DFT results

When ordered AgIn₀.₅Ga₀.₅Se₀.₅Te₁.₅ (P1) is calculated with r2SCANh (remark: doubtful: it includes the strain energy of another functional's geometry), the mixing energy relative to Ag₂Ga₂SeTe₃ and Ag₂In₂SeTe₃ in the C2 structure is 1.388 meV per atom.